Calculated properties

| Crystal | Case | Method | Remark | Result |
|---|---|---|---|---|
| SiH2I2 adsorbed on OH-terminated amorphous SiO2 (4.1 OH nm⁻²) | adsorbed as the whole molecule, 0.69 per square nanometre | HSE06-D3//r2SCAN+rVV10 | the same calculation in r2SCAN+rVV10 missed its lab check; one small patch, and a learned potential made the glass; the surface is metastable, as it has a lower form | adsorption energy (negative if bound) -0.96 eV |
| GaMe3 adsorbed on Si(100)-(2×1), with one F on each dimer atom | adsorbed as the whole molecule, 0.85 per square nanometre | RPBE-D3//r2SCAN+rVV10 | not checked against measurements; at best metastable, as a reacted form is lower in r2SCAN+rVV10 | adsorption energy (negative if bound) -0.18 eV |
| SiMe3(OEt) adsorbed on bare θ-TaN(0001), ending in Ta | adsorbed as the whole molecule, 1.12 per square nanometre | vdW-DF2 | the same calculation in r2SCAN+rVV10 missed its lab check; the surface is metastable, as it has a lower form; at best metastable, as a reacted form is lower in r2SCAN+rVV10 | adsorption energy (negative if bound) -0.50 eV |
| SiH3(NMe2) adsorbed on hydroxylated monoclinic ZrO2(-111), with 4.5 bridging OH per nm² | adsorbed as the whole molecule, 0.75 per square nanometre | RPA@PBEsol//r2SCAN+rVV10 | not checked against measurements; a bond of the surface opens | adsorption energy (negative if bound) -1.58 eV |
| Mo(C6H6)2 adsorbed on the hydroxylated monoclinic HfO2 (-111) surface (2.3 terminal OH/nm² and 2.3 bridging OH/nm²) | adsorbed as the whole molecule, 0.76 per square nanometre | rev-vdW-DF2//r2SCAN+rVV10 | not checked against measurements | adsorption energy (negative if bound) -0.65 eV |
| N,N'-dimethyl-2,4-pentanediimine (enamine) adsorbed on hydroxylated α-Al2O3(0001), with 15.3 bridging OH per nm² | adsorbed as the whole molecule, 0.73 per square nanometre | ωB97M-V//r2SCAN+rVV10 | not checked against measurements | adsorption energy (negative if bound) -1.11 eV |
| MoCl5 on H-precovered Mo(110) (5.3 H/nm²) | A = 1.12 nm² | rev-vdW-DF2 | this method missed its lab check on clean surfaces; it may split as it lands | adsorption energy (negative if bound) -6.39 eV |
| CO adsorbed on Ru(10-15) | - | optB88-vdW//rev-vdW-DF2 | the same calculation in rev-vdW-DF2 missed its lab check | adsorption energy (negative if bound) -2.03 eV; formation energy (against CH4(g), H2O(g) and H2(g)) 0.60 eV |